DFT-PBEsol gives Mg₂N₄PTi (space group Fmm2, No. 42) a magnetic moment of 0.00 μ_B/atom.
optPBE-vdW predicts that Hf₅Ir₄Pd (space group P4/mmm, No. 123) has a heat of formation of -0.87 eV atom⁻¹.
PBEsol+DMFT gives FeSi-type RuSi (space group P213) (+0.75% biaxial strain in the (111) plane) a largest paramagnetic-state d-shell local moment at long times of 0.055 μB and an instantaneous d-shell moment (maximum over sites) of 1.421 μB.
rVV10 gives C₁₀H₄P₂S₂ (space group P2₁/c, No. 14) (remark: doubtful: the k-mesh, or the interpolation on it, may be too coarse) a N(E) within ~0.4 eV of E_F of 0.121 states/eV per atom.